Calculated properties

The model's 4 Mo atoms bonded to eight Mo and one O in the electrode in a stack of amorphous Al2O3 between Mo(110) electrodes with 6.2 more O per nm² was studied in PBEsol on r2SCAN geometries (remark: atoms' shifts narrowly missed their lab check; one small model of the interface; the stack has a lower, rebuilt form), where its mean initial-state Mo 3d binding-energy shift (relative to the mean line inside the electrode) equals 0.06 eV, its lowest initial-state Mo 3d binding-energy shift (relative to the mean line inside the electrode) equals 0.01 eV and its highest initial-state Mo 3d binding-energy shift (relative to the mean line inside the electrode) equals 0.10 eV.